Calculated properties

Task: estimate the PBE0-D3(BJ)//ωB97X-D3(BJ) result for the gas-phase ion-pair formation e⁻ + Si(OH)2(OMe) → Si(OH)2⁺ + OCH3⁻ + e⁻ (remark: not checked against measurements).
Answer: thermodynamic threshold energy at 0 K 10.37 eV

Q: What does PBE0-D3(BJ)//ωB97X-D3(BJ) give for the gas-phase dissociative electron attachment e⁻ + SiF(NMe2)2 → SiF(NMe2) + NMe2⁻ (remark: not checked against measurements)?
A: The thermodynamic threshold energy at 0 K is 1.53 eV.

Q: What does ωB97M-V//ωB97X-D3(BJ) give for the gas-phase dissociative ionization e⁻ + InMe2(CH2SiMe3) → InMe(CH2SiMe3) + CH3⁺ + 2 e⁻ (remark: not checked against measurements)?
A: The thermodynamic threshold energy at 0 K is 12.48 eV.

Q: What does B2GP-PLYP-D3(BJ)//ωB97X-D3(BJ) give for the gas-phase dissociative ionization e⁻ + MgHCl → MgCl⁺ + H + 2 e⁻ (remark: not checked against measurements)?
A: The thermodynamic threshold energy at 0 K is 10.58 eV.

Task: estimate the ωB97M-V//ωB97X-D3(BJ) result for dissociative electron capture by gaseous PtF$_5$ to give PtF$_4$⁻ and atomic fluorine (remark: not checked against measurements).
Answer: thermodynamic threshold energy at 0 K -4.07 eV

Q: What does r2SCAN-D4//ωB97X-D3(BJ) give for gas-phase negative ion formation via e⁻ + GeF$_2$Br$_2$ → GeF$_2$Br + Br⁻ (remark: not checked against measurements)?
A: The thermodynamic threshold energy at 0 K is -0.09 eV.

Q: What does ωB97M-V//ωB97X-D3(BJ) give for gas-phase negative ion formation via e⁻ + SiOFBr → SiOBr + F⁻ (remark: not checked against measurements)?
A: The thermodynamic threshold energy at 0 K is 2.71 eV.

Task: estimate the B2GP-PLYP-D3(BJ)//ωB97X-D3(BJ) result for the gas-phase dissociative electron attachment e⁻ + SbCl → Sb⁻ + Cl (remark: not checked against measurements).
Answer: thermodynamic threshold energy at 0 K 2.11 eV

Task: estimate the B2GP-PLYP-D3(BJ)//ωB97X-D3(BJ) result for the gas-phase dissociative ionization e⁻ + InH2(hmds) → InH(hmds) + H⁺ + 2 e⁻ (hmds: bis(trimethylsilyl)amido) (remark: not checked against measurements).
Answer: thermodynamic threshold energy at 0 K 16.44 eV

Task: estimate the ωB97M-V//ωB97X-D3(BJ) result for the gas-phase dissociative ionization e⁻ + SeMe(iPr) → SeMe⁺ + iPr + 2 e⁻ (remark: not checked against measurements).
Answer: thermodynamic threshold energy at 0 K 11.31 eV

Task: estimate the B2GP-PLYP-D3(BJ)//ωB97X-D3(BJ) result for dissociative electron capture by gaseous WF$_4$(OH) to give WF$_3$(OH)⁻ and atomic fluorine (remark: not checked against measurements).
Answer: thermodynamic threshold energy at 0 K 3.32 eV

Q: What does r2SCAN-D4//ωB97X-D3(BJ) give for the gas-phase dissociative electron attachment e⁻ + SeH(SH) → SeH⁻ + SH (remark: not checked against measurements)?
A: The thermodynamic threshold energy at 0 K is 0.22 eV.

Q: What does PBE0-D3(BJ)//ωB97X-D3(BJ) give for dissociative electron ionisation of an isolated WSF molecule giving neutral WF, S⁺ and 2 outgoing electrons (remark: not checked against measurements)?
A: The thermodynamic threshold energy at 0 K is 16.01 eV.

Q: What does CCSD(T)//ωB97X-D3(BJ) give for the gas-phase ion-pair formation e⁻ + AlEt2Cl → AlEtCl⁻ + C2H5⁺ + e⁻ (remark: not checked against measurements)?
A: The thermodynamic threshold energy at 0 K is 9.76 eV.

Task: estimate the PBE0-D3(BJ)//ωB97X-D3(BJ) result for the gas-phase dissociative electron attachment e⁻ + Sn(OH)(dmap) → Sn(OH)⁻ + dmap (dmap: 1-dimethylamino-2-propoxo) (remark: not checked against measurements).
Answer: thermodynamic threshold energy at 0 K 3.04 eV

Task: estimate the ωB97M-V//ωB97X-D3(BJ) result for dissociative electron attachment to gas-phase HNO$_3$ forming OH⁻ and NO$_2$ (parent molecule: nitric acid) (remark: not checked against measurements).
Answer: thermodynamic threshold energy at 0 K 0.40 eV

Task: estimate the r2SCAN-D4//ωB97X-D3(BJ) result for the gas-phase dissociative electron attachment e⁻ + InCl(NEtMe) → In(NEtMe) + Cl⁻ (remark: not checked against measurements).
Answer: thermodynamic threshold energy at 0 K -0.93 eV

Q: What does PBE0-D3(BJ)//ωB97X-D3(BJ) give for the gas-phase dissociative ionization e⁻ + ZrCl2(NMe2) → ZrCl2 + NMe2⁺ + 2 e⁻ (remark: not checked against measurements; a ground state's spin is unsure; the ion is taken intact, though it has a lower isomer)?
A: The thermodynamic threshold energy at 0 K is 12.71 eV.

Q: What does r2SCAN-D4//ωB97X-D3(BJ) give for the gas-phase dissociative ionization e⁻ + Ge(CH2SiMe3)Cl3 → GeCl3 + CH2SiMe3⁺ (rearranged) + 2 e⁻ (remark: not checked against measurements)?
A: The thermodynamic threshold energy at 0 K is 9.68 eV.

Q: What does B2GP-PLYP-D3(BJ)//ωB97X-D3(BJ) give for the gas-phase dissociative ionization e⁻ + GaH3(PMe3) → GaH3⁺ (as loosely held pieces) + PMe3 + 2 e⁻ (remark: not checked against measurements)?
A: The thermodynamic threshold energy at 0 K is 11.20 eV.

Task: estimate the ωB97M-V//ωB97X-D3(BJ) result for the gas-phase dissociative electron attachment e⁻ + Ir(acac)(CO) → Ir(acac)⁻ + CO (acac: acetylacetonato) (remark: not checked against measurements; far from the other functionals; a ground state's spin is unsure).
Answer: thermodynamic threshold energy at 0 K 2.18 eV

Task: estimate the r2SCAN-D4//ωB97X-D3(BJ) result for gas-phase negative ion formation via e⁻ + GaH$_2$(NiPr$_2$) → GaH(NiPr$_2$) + H⁻ (remark: not checked against measurements).
Answer: thermodynamic threshold energy at 0 K 2.66 eV

Q: What does PBE0-D3(BJ)//ωB97X-D3(BJ) give for the electron-induced cleavage of a free CoI(CO)$_3$ molecule into neutral CoI(CO)$_2$, the CO⁺ fragment ion and 2 outgoing electrons (remark: not checked against measurements; a ground state's spin is unsure)?
A: The thermodynamic threshold energy at 0 K is 15.01 eV.

Q: What does r2SCAN-D4//ωB97X-D3(BJ) give for the gas-phase dissociative electron attachment e⁻ + InEt2Cl → InEtCl + C2H5⁻ (remark: not checked against measurements)?
A: The thermodynamic threshold energy at 0 K is 2.50 eV.